With Boltzmann transport at a constant relaxation time (r²SCAN's bands fitted to HSE06's, with spin-orbit coupling), we obtain for BiRhTe (space group P213) (temperature: 600, bands: hse06) a Seebeck coefficient without doping at 600 K of 185 μV/K.